Simulation summary

Within DFT-PBEsol, a (001)-oriented InMgBr<sub>3</sub> surface (Pnma, no. 62) (film 7.6 angstroms in thickness) is found to have an electron affinity of 2.96 eV.

a (001)-oriented CrBr<sub>2</sub> surface (P4<sub>2</sub>/mnm, no. 136) (film 9.4 angstroms in thickness) was studied in TM, where its electron affinity equals 4.83 eV.

Within DFT-PBEsol, a (11-20)-oriented ZnKSb surface (P-6m2, no. 187) (film 11.2 angstroms in thickness) is found to have an electron affinity of 3.03 eV.

Within DFT-PBEsol, the (001) surface of α-CsReO4 (I41/amd) (7.3 Å film) is found to have an electron affinity of 2.93 eV.

Within DFT-HSE06, a (010)-oriented Zn<sub>3</sub>Hg<sub>2</sub>S<sub>4</sub>Se surface (Cm, no. 8) (film 3.9 angstroms in thickness) is found to have an electron affinity of 3.52 eV.

a (100)-oriented InAgS<sub>2</sub> surface (Pna2<sub>1</sub>, no. 33) (film 10.5 angstroms in thickness) was studied in DFT-HSE06, where its electron affinity equals 4.47 eV.

The (010) surface of Cd4HgS3Te2 (Cm) (6.5 Å film) was studied in BLYP, where its electron affinity equals 3.45 eV.

Within r2SCAN+rVV10, a (10-10)-oriented NiSrO<sub>3</sub> surface (P6<sub>3</sub>mc, no. 186) (film 4.6 angstroms in thickness) is found to have an electron affinity of 2.68 eV.

a (101)-oriented ZnAu<sub>2</sub>At<sub>4</sub> surface (I-42m, no. 121) (film 5.7 angstroms in thickness) was studied in HSEsol, where its electron affinity equals 2.77 eV.

a (100)-oriented Cd<sub>5</sub>SSe<sub>4</sub> surface (I-4, no. 82) (film 19.1 angstroms in thickness) was studied in vdW-DF2, where its electron affinity equals 5.32 eV.

Within DFT-r2SCAN, a (110)-oriented GaInAs<sub>2</sub> surface (I-42d, no. 122) (film 10.4 angstroms in thickness) is found to have an electron affinity of 4.01 eV.

Within DFT-HSE06, the (001) surface of SrY2F8 (C2) (15.4 Å film) is found to have an electron affinity of 1.08 eV.

a (010)-oriented PBr<sub>5</sub> surface (Pbcm, no. 57) (film 8.8 angstroms in thickness) was studied in PBEsol+D3, where its electron affinity equals 4.32 eV.

Within r2SCAN+D4, a (010)-oriented Zn<sub>2</sub>Cd<sub>2</sub>MgS<sub>5</sub> surface (Cm, no. 8) (film 3.9 angstroms in thickness) is found to have an electron affinity of 3.35 eV.

Within DFT (LDA), a (100)-oriented SnHgCs<sub>2</sub>Te<sub>4</sub> surface (I-42m, no. 121) (film 13.5 angstroms in thickness) is found to have an electron affinity of 4.12 eV.

a (100)-oriented CuGdOSe surface (P4/nmm, no. 129) (film 3.9 angstroms in thickness) was studied in LDA+U+SOC, where its electron affinity equals 3.49 eV.

a (11-20)-oriented SrGeTeO<sub>6</sub> surface (P312, no. 149) (film 5.1 angstroms in thickness) was studied in DFT (LDA), where its electron affinity equals 4.07 eV.

a (010)-oriented BiAuO<sub>2</sub> surface (P2<sub>1</sub>/m, no. 11) (film 10.9 angstroms in thickness) was studied in r2SCAN+D3(BJ), where its electron affinity equals 3.43 eV.

Within DFT-HSE06, a (010)-oriented Sn<sub>2</sub>PbCs<sub>2</sub>Te<sub>4</sub> surface (C2/m, no. 12) (film 6.6 angstroms in thickness) is found to have an electron affinity of 2.86 eV.

Within BEEF-vdW, a (110)-oriented AlGaAsSb surface (Pmc2<sub>1</sub>, no. 26) (film 14.4 angstroms in thickness) is found to have an electron affinity of 4.16 eV.

A neutral S-on-Ti antisite in a sheet of TiS3 (32-atom cell) was studied in TASK (remark: doubtful), where its electron affinity equals 4.86 eV.

a (100)-oriented Hg<sub>3</sub>STe<sub>2</sub> surface (Cmc2<sub>1</sub>, no. 36) (film 20.0 angstroms in thickness) was studied in HSE03, where its electron affinity equals 4.71 eV.

Within DFT-HSE06, a (001)-oriented InP surface (P4<sub>2</sub>/mnm, no. 136) (film 14.6 angstroms in thickness) is found to have an electron affinity of 4.07 eV. Experimentally, InP (cubic, F-43m) has an electron affinity of 4.4 eV.

The (110) surface of MgSnSb2 (I-42d) (6.9 Å film) was studied in DFT-HSE06, where its electron affinity equals 4.52 eV.